First-principles data

With PBE, we obtain for zinc-blende FeN (F-43m) (+0.5% isotropic strain within the (001) plane) (remark: without LO-TO splitting) a top optical phonon of 631 cm⁻¹.

With PET-OMat-S (machine-learned potential), we obtain for LaLuO3 (P3m1) (-0.75% uniaxial strain along [11-20]) (remark: without LO-TO splitting) a top optical phonon of 515 cm⁻¹.